Calculated properties

Si, defect pair of Al on a lattice site and a Cr interstitial, charge 0, spin 5/2, about C3v symmetry, nucleus: Cr with 9 Si at 2.50 to 2.77 Å and 1 Al at 2.51 Å, part of the defect and with the most spin by PBEsol on HSE06 geometries (remark: transition-metal guests' couplings missed their lab check; the orbital term is left out, and may be large) → isotropic ⁵³Cr hyperfine coupling a 13.5 MHz, axial ⁵³Cr hyperfine coupling b (A∥ = a + 2b) 0.24 MHz
free-standing (110) film of 12 cation layers cut from zinc blende (F-43m) AlN, indices based on a 4.4 × 4.4 × 4.4 Å unit cell, bare surfaces by r²SCAN+rVV10 (remark: the same calculation in HSE06 missed its lab check; the k-mesh can miss a band edge) → ionisation energy (from the bulk band edge, mean of both faces) 6.44 eV
tetragonal Nb5Ge3, relaxed using the r2SCAN functional by r²SCAN + Boltzmann transport with a constant mean free path (remark: not checked against measurements) → transverse orbital magnetoresistance Δρ/ρ (averaged over three axes, with field times mean free path at 100 T nm) 4.4 %, transverse orbital magnetoresistance Δρ/ρ (averaged over three axes, with field times mean free path at 1000 T nm) 68 %, longitudinal orbital magnetoresistance Δρ/ρ (averaged over three axes, with field times mean free path at 100 T nm) 1.6 %, longitudinal orbital magnetoresistance Δρ/ρ (averaged over three axes, with field times mean free path at 1000 T nm) 24 %
the gas-phase dissociative ionization e⁻ + MnI(CO)2 → Mn(CO)2 + I⁺ + 2 e⁻ by ωB97M-V//ωB97X-D3(BJ) (remark: not checked against measurements; includes a large, rough spin-orbit shift) → thermochemical threshold energy at 0 K 13.56 eV
pair of neutral Mg and Ti atoms in vacuum, most stable electronic state found, E = 0 for the dissociated atoms by scalar-relativistic ωB97M-V (remark: not checked against measurements) → interaction energy (0.15 Å apart) 9354.3 eV, interaction energy (0.2 Å apart) 5354.3 eV, interaction energy (0.25 Å apart) 3360.8 eV, interaction energy (0.3 Å apart) 2280.7 eV, interaction energy (0.35 Å apart) 1626.1 eV, interaction energy (0.4 Å apart) 1143.0 eV
the aqueous equilibrium [Sb(C2H3O2)(OH)2(H2O)] ⇌ [Sb(C2H3O2)(OH)3]⁻ + H⁺, ligand, in any protonation state: acetate by DLPNO-CCSD(T)/CBS//B3LYP-D4 plus ωB97M-V/SMD solvation with no outer waters and a literature proton hydration energy (remark: the same calculation in ωB97M-V/SMD missed its lab check; the method's mean absolute error on like measurements is 4.4 log units) → pKa at 25 °C 7.6
C (Fd-3m), As on C's site next to interstitial H, in its lowest form at each charge by HSE06 → lowest principal value of the elastic dipole (positive if it expands the crystal) (charge 0) 30.8 eV, middle principal value of the elastic dipole (positive if it expands the crystal) (charge 0) 45.8 eV, highest principal value of the elastic dipole (positive if it expands the crystal) (charge 0) 45.8 eV
In-Zn-O in the amorphous phase (In:Zn at. ratio 1:2), Zn atom (bonded to 5 O at 2.02 to 2.18 Å), no defects, quench #1 by HSE06 on r²SCAN geometries (remark: such values missed their lab check; a learned potential made the glass) → quadrupole coupling C_Q of ⁶⁷Zn 15.6 MHz